{"compound": "nitrided SiO2 on the polar faces of 4H-SiC", "system": "C atom (bonded to 1 O at 1.47 Å and 3 Si at 1.93 to 1.98 Å; 2.5 Å from the defect's centre; 0.6 Å into the 4H-SiC from the interface at the C face (000-1) of 4H-SiC) at interstitial H (charge +1; 2.3 Å into the 4H-SiC from the interface at the C face (000-1) of 4H-SiC) in a stack", "method": "PBEsol ΔSCF on HSE06 geometries", "remark": "atoms' shifts narrowly missed their lab check; one small model of the interface", "core-hole relaxation contribution to the C 1s chemical shift vs. the defect-free 4H-SiC interior average [eV]": 0.18}